| Compound | Space group | System | Functional | Result |
|---|---|---|---|---|
| RbAg3Br6 | P1 | - | r²SCANh | calculated widest band gap in the vicinity of the Fermi level 2.571 eV |
| RuNiCu2 | R3m | (11-20) surface, 6.4 Å film | PBEsol | ⟨dNN⟩ 2.427 Å; film thickness (nucleus to nucleus) 4.966 Å; shortest nearest-neighbor distance 2.387 Å |
| SrMg2Rh | R3m | (11-20) surface, 9.2 Å film | HSE06 | calculated band gap 0.0 eV |
| BaMgSe₂O₈ | R3̄, rhombohedral | - | r2SCAN | crystallographic density Dx 4.504 g/cc; ⟨dNN⟩ 1.796 Å; a-axis length 5.044 Å; c lattice constant 22.47 Å; average bond length from Se to its 4 closest atoms 1.654 Å |
| MnCoFePt₅Pd₂Ni₂ | Pm, monoclinic | - | PBEsol | ΔEf -0.1 eV per atom |
| Sc₂InSe | R3̄m, rhombohedral | - | mBEEF | calculated band gap 0.0 eV |
| 15R-SiC | - | substitutional oxygen on the carbon site (OC) (site 2 of 5), 1 in 35 | MACE-MPA-0+D3(BJ) (machine-learned potential) | substitutional energy -1.3 eV |
| CaAg2SnS4 | I-42m | N substituting for S, 1 in 16 | r²SCAN+rVV10 | total spin magnetic moment of the cell 1 μB; highest spin magnetic moment among all atomic sites 0.477 μB |